{"compound": "gas-phase reaction TiCl3(NCO) → TiCl3 + NCO", "method": "CCSD(T)//PBE0-D3(BJ)", "remark": "not checked against measurements", "bond dissociation enthalpy at 298 K [kJ/mol]": 393.3}